Simulation summary

When the Gd_Y defect in Y2Se3 (yttrium selenide) (Fddd) (Wyckoff position 16g (0.12, 0.12, 0.38), chemical potential limit giving the lowest defect formation energy) is calculated with r²SCAN+rVV10 with HSE06 band edges, the formation energy with the Fermi level at midgap is 0.08 eV. We ran r²SCAN with HSE06 band edges on Ta on Y's site in Y3TaO7 (C2221) (site 8c at 0.23 0.27 0.26, in the growth that favours it most) (remark: further charges may be stable) and found that its formation energy with the Fermi level at midgap is -1.38 eV. When the K_i defect in KTlO2 (potassium thallium oxide) (R-3m) (at the chemical potential limit most favorable to the defect) is calculated with r²SCAN with HSE06 band edges, the formation energy with the Fermi level at midgap is 2.04 eV. We ran r²SCAN with HSE06 band edges on Mn on Ca's site in CaCN2 (R-3m) (in the growth that favours it most) and found that its formation energy with the Fermi level at midgap is 1.31 eV. When the Mn_Mg defect in MgZn7Se8 (magnesium zinc selenide) (F-43m) (at the chemical potential limit most favorable to the defect) is calculated with r²SCAN with HSE06 band edges, the formation energy with the Fermi level at midgap is 0.00 eV. When the Cr_Mn defect in AgMnO4 (silver manganese oxide) (P2_1/c) (Δμ from equilibrium with the host's decomposition products) is calculated with r²SCAN with HSE06 band edges, the formation energy with the Fermi level at midgap is 0.36 eV. When Cl on O's site in Ca4Ta2O9 (P21/c) (site 4e at 0.17 0.17 0.55, in the growth that favours it most) is calculated with r²SCAN with HSE06 band edges (remark: further charges may be stable), the formation energy with the Fermi level at midgap is 0.35 eV. We ran r²SCAN with HSE06 band edges on the Cl_O defect in Ba3Lu4O9 (barium lutetium oxide) (R3) (Wyckoff site 9b, x = 0.11, y = 0.76, z = 0.47, growth conditions minimizing the defect formation energy) (remark: further charges may be stable) and found that its formation energy with the Fermi level at midgap is 0.79 eV. When the Nb_V defect in O11Se2V2 (C2/c) (Δμ from equilibrium with the host's decomposition products) is calculated with r²SCAN with HSE06 band edges, the formation energy with the Fermi level at midgap is 0.30 eV. When the Cl_O defect in SrBi2O6 (strontium bismuth oxide) (P-31m) (Δμ from equilibrium with the host's decomposition products) is calculated with r²SCAN with HSE06 band edges (remark: further charges may be stable), the formation energy with the Fermi level at midgap is 0.99 eV. When the Ti_i defect in orthorhombic perovskite BaO3Ti (at the chemical potential limit most favorable to the defect) is calculated with r²SCAN with HSE06 band edges (remark: further charges may be stable; By its imaginary polar vibration the perfect crystal would distort at 0 K, and these numbers are for the undistorted form), the formation energy with the Fermi level at midgap is -1.09 eV. We ran r²SCAN with HSE06 band edges on the Gd_Ti defect in Al4TiO8 (aluminum titanium oxide) (C2/m) (at the chemical potential limit most favorable to the defect) (remark: further charges may be stable) and found that its formation energy with the Fermi level at midgap is 3.35 eV. When the Mo_V defect in IrV3O9 (iridium vanadium oxide) (C2/c) (4e site at (0, 0.47, 0.25), most favorable growth conditions for the defect) is calculated with r²SCAN with HSE06 band edges, the formation energy with the Fermi level at midgap is 0.89 eV. When W on Sb's site in Ba3MgSb2O9 (P63/mmc) (in the growth that favours it most) is calculated with r²SCAN with HSE06 band edges, the formation energy with the Fermi level at midgap is -0.16 eV. We ran r²SCAN with HSE06 band edges on Cl on O's site in YVO4 (I41/amd) (in the growth that favours it most) (remark: further charges may be stable) and found that its formation energy with the Fermi level at midgap is 0.96 eV. When K on Ba's site in Ba3ZnPtO6 (R-3c) (in the growth that favours it most) is calculated with r²SCAN with HSE06 band edges (remark: further charges may be stable), the formation energy with the Fermi level at midgap is -0.83 eV. We ran r²SCAN+rVV10 with HSE06 band edges on the Cr_Ti defect in Pb2Ti3O8 (lead titanium oxide) (C2/m) (4h position, fractional coordinates 0, 0.26, 0.5, optimal growth conditions for forming this defect) and found that its formation energy with the Fermi level at midgap is -0.20 eV. When Mn on Nb's site in sulvanite Cu3NbS4 (P-43m) (in the growth that favours it most) is calculated with r²SCAN with HSE06 band edges (remark: further charges may be stable), the formation energy with the Fermi level at midgap is 0.34 eV. When vanadium at the yttrium position in tetragonal FOY (P4/nmm) (at the chemical potential limit most favorable to the defect) is calculated with r²SCAN with HSE06 band edges, the formation energy with the Fermi level at midgap is 1.49 eV. We ran r²SCAN with HSE06 band edges on a vanadium interstitial in tetragonal scheelite BiO4V (at the chemical potential limit most favorable to the defect) (remark: further charges may be stable) and found that its formation energy with the Fermi level at midgap is 0.06 eV. When the W_Mo defect in Mo2O11P2 (Pnma) (Wyckoff position 4c at (-0.0, 0.25, 0.22), growth conditions giving the defect its lowest formation energy) is calculated with r²SCAN with HSE06 band edges, the formation energy with the Fermi level at midgap is 0.33 eV. When the Al_Hf defect in HfO2 (hafnium oxide) (Pca2_1) (at the chemical potential limit most favorable to the defect) is calculated with r²SCAN with HSE06 band edges (remark: further charges may be stable), the formation energy with the Fermi level at midgap is 0.77 eV. We ran r²SCAN+rVV10 with HSE06 band edges on the Nb_Mo defect in rhombohedral MoS2 (at the chemical potential limit most favorable to the defect) and found that its formation energy with the Fermi level at midgap is -0.51 eV. We ran r²SCAN with HSE06 band edges on Cr on Nb's site in R-Nb2O5 (C2/m) (in the growth that favours it most) and found that its formation energy with the Fermi level at midgap is 1.61 eV. When the Ca_Na defect in cubic antiperovskite ClNa3O (at the chemical potential limit most favorable to the defect) is calculated with r²SCAN with HSE06 band edges (remark: further charges may be stable), the formation energy with the Fermi level at midgap is 0.07 eV. We ran r²SCAN+rVV10 with HSE06 band edges on Mn on Sr's site in SrAu2S2 (I41/amd) (in the growth that favours it most) and found that its formation energy with the Fermi level at midgap is 1.23 eV. When the Ge_Mg defect in Ge2MgO7Sr2 (P-42_1m) (at the chemical potential limit most favorable to the defect) is calculated with r²SCAN with HSE06 band edges (remark: further charges may be stable), the formation energy with the Fermi level at midgap is -1.00 eV. When the Cr_Al defect in YAG (Al5O12Y3) (16a site at x = 0, y = 0, z = 0, growth conditions giving the lowest defect formation energy) is calculated with r²SCAN with HSE06 band edges, the formation energy with the Fermi level at midgap is 0.03 eV. We ran r²SCAN with HSE06 band edges on the Bi_Sc defect in Sr2BiScO6 (strontium bismuth scandium oxide) (P2_1/c) (at the chemical potential limit most favorable to the defect) (remark: further charges may be stable) and found that its formation energy with the Fermi level at midgap is 0.11 eV. We ran r²SCAN with HSE06 band edges on the As_Ge defect in GeO5Sr3 (P4/ncc) (at the chemical potential limit most favorable to the defect) and found that its formation energy with the Fermi level at midgap is 0.14 eV. When vanadium at the zinc position in ZnInGaO4 (zinc indium gallium oxide) (R3m) (at the chemical potential limit most favorable to the defect) is calculated with r²SCAN with HSE06 band edges (remark: further charges may be stable), the formation energy with the Fermi level at midgap is -2.52 eV. We ran r²SCAN with HSE06 band edges on the Mg_In defect in InO12P2STa (Cc) (at the chemical potential limit most favorable to the defect) (remark: further charges may be stable) and found that its formation energy with the Fermi level at midgap is 0.56 eV.